Calculated properties

orthorhombic Al₉Nb₂Ti (#69) by HISS → density of states within about 0.4 eV of the Fermi level 0.220 states/eV per atom
MgPb2Se3 (P-3m1) by PBEsol → calculated gap between filled and empty levels 0.112 eV
tetragonal AuGa₃Pd₄Sr₂ (#115), neutral native Au interstitial, 30-atom supercell by PBEsol (remark: doubtful: a label or description may not fit the structure that was computed) → density of states within about 0.4 eV of the Fermi level 0.439 states/eV per atom
orthorhombic Au₄Ba₃Cd₂Mg₂ (#44) by SevenNet-0 (machine-learned potential) → bulk modulus 37 GPa
cubic AgCu₄Ti (#216) by HSE06 → density of states within about 0.4 eV of the Fermi level 0.424 states/eV per atom
tetragonal AgCu₃Sb₄Sr₂ (#115), neutral vacancy on the Sr sublattice, pure-element reservoirs, 40-atom supercell by r²SCAN → defect formation energy 3.6 eV
trigonal In₃Ni₂ (#164), Na at the Ni position, 1 of 12 replaced by PBEsol → density of states within about 0.4 eV of the Fermi level 0.351 states/eV per atom
zinc-blende ZnS (#216), Te at the Zn position, 1 of 16 replaced by HSE06 (remark: doubtful: it includes the strain energy of another functional's geometry) → substitution energy 4.1 eV